At the SevenNet-l3i5 (machine-learned potential) level, Ge$_3$Si$_7$ (Imm2, no. 44) (uniaxial strain ε = +0.5% along [010]) shows an energy relative to the unstrained cell of 0.188 meV/atom and a uniaxial stress, positive in tension of 0.566 GPa.
At the PET-MAD-S 1.6+D3(BJ) (machine-learned potential) level, Cd$_3$Hg$_2$Zn$_3$S$_8$ (P3m1, no. 156) (biaxially strained by -1% in the (0001) plane) shows an energy relative to the unstrained cell of 1.433 meV/atom and a mean in-plane stress, positive in tension of -1.010 GPa.
According to r²SCAN+D4, ZnAlBO4 (I-4) (+1.6% biaxial strain in the (001) plane) has an energy relative to the unstrained cell of 3.170 meV/atom and a mean in-plane stress, positive in tension of 3.185 GPa.
At the MACE-MPA-0 (machine-learned potential) level, Mn3Rh (Pm-3m) (+2.25% biaxial strain in the (001) plane) shows an energy relative to the unstrained cell of 5.820 meV/atom and a mean in-plane stress, positive in tension of 2.877 GPa.
At the PET-OMat-S+D3(BJ) (machine-learned potential) level, Ga$_2$TeS (P$\bar{3}$m1, no. 164) (shear strain of +2.25% between the [1$\bar{1}$00] and [0001] directions) shows an energy relative to the unstrained cell of 0.314 meV/atom and a shear stress of 0.158 GPa.
At the vdW-DF2 level, ZrSiC$_2$ (P6$_3$mc, no. 186) (biaxially strained by -1.5% in the (0001) plane) shows an energy relative to the unstrained cell of 5.718 meV/atom and a mean in-plane stress, positive in tension of -4.381 GPa.
According to r2SCAN, PbSnS$_2$ (R$\bar{3}$m, no. 166) (+1.5% (0001) biaxial strain, out-of-plane dimension fixed) has an energy relative to the unstrained cell of 4.369 meV/atom and a mean in-plane stress, positive in tension of 1.835 GPa.
At the PET-OMat-S (machine-learned potential) level, chalcostibite CuSbS2 (Pnma) (+0.5% uniaxial strain along [001]) shows an energy relative to the unstrained cell of 0.071 meV/atom and a uniaxial stress, positive in tension of 0.227 GPa.